Simulation summary

r2SCAN+rVV10 predicts that CsGa4As3Se2 (space group P-4m2) has a volume of 25.2 Å³/atom.
r2SCAN+U predicts that monoclinic Ba₃CrFe₄O₁₂ (space group C2, no. 5) has a density of 4.47 g/cm³.